DFT results

formula & case & functional & remark & harmonic free energy of adsorption at 10 Pa (200 °C) [eV] & harmonic free energy of adsorption at 10 Pa (300 °C) [eV] & harmonic free energy of adsorption at 10 Pa (400 °C) [eV] \\
\hline
C$_{2}$H$_{4}$/Rh(111) & - & RPBE//rev-vdW-DF2 & the same calculation in rev-vdW-DF2 missed its lab check on binding energies & 0.66 & 0.89 & 1.12 \\
chd adsorbed on Si-terminated C54-TiSi2(111) & chd: 1,3-cyclohexadiene & r2SCAN+rVV10//rev-vdW-DF2 & the same calculation in rev-vdW-DF2 missed its lab check on binding energies & 0.50 & 0.79 & 1.07 \\
CH$_{3}$C(CH$_{2}$)CH$_{3}$/Ir(111) & - & rev-vdW-DF2 & this method missed its lab check on binding energies & 0.04 & 0.32 & 0.59 \\
CH$_{3}$CHCHC(CH$_{3}$)O on the Al-terminated (001) surface of θ-phase CuAl$_{2}$ & - & optB88-vdW//rev-vdW-DF2 & the same calculation in rev-vdW-DF2 missed its lab check on binding energies & -1.00 & -0.70 & -0.40 \\
AlHI$_{2}$/Mo(110) & - & optB88-vdW//rev-vdW-DF2 & the same calculation in rev-vdW-DF2 missed its lab check on binding energies; a bond is so stretched that an adsorbate may be little more than its pieces; some starts fell apart, so it may be short-lived & -2.70 & -2.43 & -2.17 \\
cod adsorbed on Al/Ir-terminated IrAl(110) & cod: 1,5-cyclooctadiene & r2SCAN+rVV10//rev-vdW-DF2 & the same calculation in rev-vdW-DF2 missed its lab check on binding energies & -0.76 & -0.46 & -0.16 \\
Si-terminated hexagonal MoSi$_{2}$(10$\bar{1}$1) with adsorbed CH$_{3}$NH$_{2}$ & - & r2SCAN+rVV10//rev-vdW-DF2 & the same calculation in rev-vdW-DF2 missed its lab check on binding energies & -0.14 & 0.12 & 0.37 \\
CH3CH(CH3)NH2 adsorbed on Si-terminated CoSi2(111) & - & r2SCAN+rVV10//rev-vdW-DF2 & the same calculation in rev-vdW-DF2 missed its lab check on binding energies & -0.17 & 0.09 & 0.34 \\
adsorbed SiCl$_{3}$CH$_{3}$ on Si-terminated Mo$_{5}$Si$_{3}$(110) & - & r2SCAN+rVV10//rev-vdW-DF2 & the same calculation in rev-vdW-DF2 missed its lab check on binding energies & 0.76 & 1.00 & 1.23 \\
Ru(0001) slab with adsorbed atomic I & - & optB88-vdW//rev-vdW-DF2 & the same calculation in rev-vdW-DF2 missed its lab check on binding energies & -2.59 & -2.38 & -2.18 \\
adsorbed SiH$_{4}$ on Ni–Si-terminated NiSi(010) (lattice constants ordered b < a < c) & - & r2SCAN+rVV10//rev-vdW-DF2 & the same calculation in rev-vdW-DF2 missed its lab check on binding energies; some starts fell apart, so it may be short-lived & 0.16 & 0.39 & 0.63 \\
RhAl(110) slab with Al/Rh termination carrying adsorbed Al(acac)Cl$_{2}$ & acac: acetylacetonate & r2SCAN+rVV10//rev-vdW-DF2 & the same calculation in rev-vdW-DF2 missed its lab check on binding energies & -0.37 & -0.04 & 0.29 \\
SiI$_{3}$CH$_{2}$CHCH$_{2}$ adspecies on the Si-terminated (011) surface of IrSi (cell axes b < a < c) & - & r2SCAN+rVV10//rev-vdW-DF2 & the same calculation in rev-vdW-DF2 missed its lab check on binding energies & -0.35 & -0.02 & 0.31 \\
cyclo[CH$_{2}$CH$_{2}$CH$_{2}$CH$_{2}$CH$_{2}$] ring on Ni-terminated Ni$_{2}$Si(100), δ phase, axes ordered b < a < c & - & rev-vdW-DF2 & this method missed its lab check on binding energies & 0.47 & 0.71 & 0.94 \\
NiCp2 adsorbed on Si-terminated NiSi2(111) & - & rev-vdW-DF2 & this method missed its lab check on binding energies & 0.24 & 0.54 & 0.84 \\